DFT results

Q: What does r2SCAN meta-GGA give for C diffusion along the Σ13 symmetric tilt grain boundary of bcc Mo with boundary plane (510) and tilt axis [001] (remark: this method missed its lab check)?
A: The ΔE for moving the solute from its most stable bulk Mo site to the segregation site (negative = downhill) is -2.65 eV.

Q: What does DFT-LDA give for perovskite SrTiO3 with 1 Ba for Sr and 1 Zr for Ti in 8 formula units (one quasi-random cell, stress-free, space group R3, pseudocubic axes a ≤ b ≤ c) (remark: not checked against measurements; omits the quantum motion that keeps real SrTiO3 non-polar; includes local shifts around the defects)?
A: The average polar shift of Ti in the a direction is 0.061 Å, the b component of the average Ti polar displacement is 0.061 Å and the average c-axis polar displacement of titanium atoms is 0.061 Å.

Task: estimate the rev-vdW-DF2 result for Si solute at the Mo(110)∥BLG coincidence-lattice interface (interfacial area of 1.12 nm² per solute, 16:22 surface-cell matching, rotated 6.2°, strains of -0.1% and -2.6% applied to the graphene) (remark: the same calculation in r2SCAN missed its lab check; an idealized interface, with no sites tried inside the graphene).
Answer: free-surface minus interface segregation energy per solute atom (Rice-Wang, negative = embrittling), with the solute on the Mo fracture surface -0.15 eV

Task: estimate the ωB97M-V/SMD//B3LYP-D4 result for intermediate II of the aqueous-phase hydrolysis of Si–O in Si(OH)2F–OSiH3 (SiO2 cluster) (4 further explicit waters, in pure water, associative path; at this point: adduct).
Answer: Si-O Wiberg bond order (bond to the leaving group) 0.51, IAO atomic charge at the Si centre 1.91 e and q_IAO(leaving O) -0.99 e

Task: estimate the r2SCAN+rVV10 result for the etch step H2O2(g) → H2O (near the surface, with no covalent bond to it) + O (on the site's neighbour Si and a further Si), with the surface's Si-Si parted (the first reaction of H2O2 near the Si-Si back bond of (*Si)2(*SiH)SiH; biaxially strained by -2%) on Si(100)-(2×1), with one H on each dimer atom (1.14 nm² cell) (remark: a structure isn't fully relaxed).
Answer: change in outward dipole moment per cell from the initial surface to the adsorbed products -0.38 e Å

Task: estimate the HSE06 hybrid DFT result for an O vacancy with 2 N in place of 2 O beside it near the interface of amorphous Al2O3 on β-Ga2O3(-201) (1.1 Å on the β-Ga2O3 side of interface 1) (remark: one site in one model; involves a charge at which two N have bonded as N2 or its anion; the defect moves or rebonds away from this site; this method missed its lab check).
Answer: one third of the trace of the 14N hyperfine tensor A, atom with the most spin, charge state +3 31.4 MHz

Q: What does r2SCAN+rVV10//rev-vdW-DF2 give for the reaction Al(acac)Cl2* → AlCl2* + acac* on Al-terminated Ni2Al3(10-11) (acac: acetylacetonate) (remark: this method puts whole depositions too far uphill)?
A: The ΔE_rxn (species adsorbed separately) is 0.66 eV.

Q: What does r2SCAN molecular dynamics give for the recoil ejection of Br from the surface of OH-bearing amorphous InGaZnO4 in reconstructed form, with OH exchanged for Br at 1.7 per nm² (single trajectory, Br bonded to 1 surface Ga atom and 0.85 Å lower than the highest atom, given 5.108 eV of kinetic energy along the outward normal, 1.16 nm² supercell, T = 0 K) (remark: a learned potential made the glass)?
A: The atomic-sphere magnetic moment of the Br at t = 14.8 fs is 0.00 μB, the atomic-sphere magnetic moment of the Br at t = 31.3 fs is 0.00 μB, the atomic-sphere magnetic moment of the Br at t = 49.3 fs is 0.00 μB, the atomic-sphere magnetic moment of the Br at t = 71.8 fs is 0.00 μB, the atomic-sphere magnetic moment of the Br at t = 98.8 fs is 0.00 μB and the atomic-sphere magnetic moment of the Br at t = 131.8 fs is 0.37 μB.